Simulation summary

Within PBEsol, P substituting for O (2-fold site) in Rb3NaW2O8 [P-3m1] (1 in 16) is found to have an energy of substitution of 5.34 eV.